Compound, Space group, System, Method, Remark, Result
ReWSe4, P-3m1, -, OFR2, "doubtful: a missing or small moment may come from starting with too little spin, or none", density of electronic states g(E) within roughly 0.4 eV on either side of the Fermi level 0.537 states/eV per atom
orthorhombic Ir₂BC₃, Fmm2, -, HSE06, -, density of electronic states g(E) within roughly 0.4 eV on either side of the Fermi level 0.107 states/eV per atom; Voigt–Reuss–Hill shear modulus 244.8 GPa; Young's modulus (Voigt–Reuss–Hill average) 594.7 GPa; Hill-averaged Poisson ratio 0.214; longitudinal sound speed in the polycrystalline material 7.057 km s⁻¹; aggregate shear-wave velocity V_S 4.255 km s⁻¹
cubic ordered Hf₀.₂₅Zr₀.₇₅CoPtIn, P-43m, spins tetrahedral, LDA, -, density of electronic states g(E) within roughly 0.4 eV on either side of the Fermi level 0.775 states/eV per atom; max. atomic spin moment m_s 0.801 Bohr magnetons
Ti2AsPSe8, C2/m, -3.6% biaxial strain in the (001) plane, HSE06+D3(BJ), -, density of electronic states g(E) within roughly 0.4 eV on either side of the Fermi level 0.231 states/eV per atom
monoclinic Ag₃CuTi₄Zr₄, Cm, -1.5% biaxial strain in the (010) plane, LDA, -, density of electronic states g(E) within roughly 0.4 eV on either side of the Fermi level 0.881 states/eV per atom
orthorhombic FeNiSb₂O₈, Cmmm, -, PBEsol, -, density of electronic states g(E) within roughly 0.4 eV on either side of the Fermi level 0.327 states/eV per atom; spin polarization near the Fermi level -35.43 %; max. atomic spin moment m_s 1.581 Bohr magnetons
triclinic ordered PtSSe₀.₅Te₀.₅, P1, Cm order with 46% unlike pairs, LDA, -, density of electronic states g(E) within roughly 0.4 eV on either side of the Fermi level 0.295 states/eV per atom
Hf3V2O10, R-3m, -, OFR2, -, density of electronic states g(E) within roughly 0.4 eV on either side of the Fermi level 0.308 states/eV per atom; spin polarization near the Fermi level 99.41 %; max. atomic spin moment m_s 1.077 Bohr magnetons